Computed values

Calculations on In2LaO6Sc [No. 148] (uniaxial strain ε = +0.8% along [11-20]) with r2SCAN meta-GGA yield a volume per atom of 15.2 Å^3/atom. Calculations on CaGePtSi2 [No. 42] with optB88-vdW yield a volume per atom of 18.9 Å^3/atom. Calculations on Fe7Pd [No. 229] with DFT (PBEsol) yield a volume per atom of 11.8 Å^3/atom. Calculations on MnP4Ru [No. 10] with r2SCAN meta-GGA (remark: doubtful) yield a volume per atom of 14.5 Å^3/atom.